Calculated properties

SrTeWO6 (P3), at the lattice parameters of BaTeWO6 by HSE06 hybrid DFT → me* 1.79 m_0
C9H4BrN3S2 (P21/c) by rVV10 → me* 4.96 m_0
Cl (Cmce), uniaxially strained by +2.25% along [100] by DFT-LDA → me* 1.79 m_0
Rb2Al2BiAsH2 (Pm), -1.6% uniaxial strain along [010] by DFT (PBEsol) → me* 0.12 m_0
Na2SrSe2 (P-3m1), +1% biaxial strain in the (11-20) plane by GLLB-SC → me* 0.28 m_0
PbCdMg2SeTe3 (Pm) by HSE06 hybrid DFT → me* 0.27 m_0
C8H8N2O2 (C2/c), under an applied pressure of 1.5 GPa by r2SCAN+D3(BJ) → me* 1.74 m_0
ScSeF (C2/m) by HSE06+D3(BJ) → me* 0.82 m_0
CdBiAsO5 (P-1) by SCAN+rVV10 → me* 1.17 m_0
V2Ni2O7 (C2/c), at the lattice parameters of Zn2V2O7 by DFT (PBEsol) (remark: doubtful: the gap is so narrow that the bands may be inverted) → me* 2.57 m_0
AuBGeS4 (I-4) by WC (remark: doubtful) → me* 0.27 m_0
BiHgBaRb (F-43m) by WC → me* 0.16 m_0